Q: What does transition-state theory on optB88-vdW//r²SCAN+rVV10 give for the reaction O-H* + Ru(PhEt)(Et-chd) → O-Ru(PhEt)(Et-chd·H)* (Ru(PhEt)(Et-chd) = (1-ethyl-1,4-cyclohexadiene)(ethylbenzene)ruthenium) at a full inhibitor layer of bis(dimethylamino)dimethylsilane (bound by SiMe2(NMe2)2 + H* → SiC4H12N* + C2H7N; 0.7 per nm²) on methylated a-SiO2 slab modeling SiOCH, bearing 2.8 Si-CH3 groups and 1.4 OH groups per nm² (1.45 nm² cell, gas at 10 Pa) (remark: not checked against measurements; one patch of a glass that a learned potential made; the product can fall back, so it assumes a further step that takes 1 s; the slab may have a lower form; with estimated vibrations)?
A: The log10 of net reaction events per site per second at 150 °C, disregarding competing reactions is -12.7, the log10 of net reaction events per site per second at 250 °C, disregarding competing reactions is -12.9 and the log10 of net reaction events per site per second at 350 °C, disregarding competing reactions is -13.4.